Computed values

* Li3Ba2TaN4 (C2/c), (001) surface, 9.6 Å film: HSE06 electron affinity 0.82 eV